Task: estimate the rev-vdW-DF2 result for Pb2SeCTe5 in No. 156.
Answer: formation energy 0.4 eV/atom